## Nb4NiSi (P4/mcc), (100) surface, no spin
r²SCAN results
electron work function: 4.1 eV

## monoclinic zirconium tantalum carbide Zr2TaC2(131) surface (C2/c)
r²SCAN results
electron work function: 3.7 eV

## Zr3SnN (Cmcm), (010) surface
r²SCAN results
electron work function: 4.7 eV

## hexagonal gadolinium nickel silicide Gd2Ni3Si(11-22) surface (P6_3/mmc)
r²SCAN results
electron work function: 3.4 eV